DFT results

According to r²SCAN+rVV10, the lanthanum cerium bromide La$_2$CeBr$_6$ [#12] has a hole effective mass along the b axis of 3.9 m_0 and a hole eff. mass (24° from [101]) of 13 m_0.